DFT-r2SCAN predicts that Pb2Sn2Se3S in I4/mmm (remark: doubtful: the cell and its end members may not have kept one structure) has an energy of mixing from PbSnS2 and PbSnSe2 in the Pmm2 structure of 9.719 meV/atom.